Calculated properties

compound, space group, functional, remark, energy of mixing from In6PAs5 and Al6PAs5 in the Pm structure [meV/atom]
In2Al4PAs5, "Pm, #6", HSEsol, doubtful: it includes the strain energy of another functional's geometry, 10.64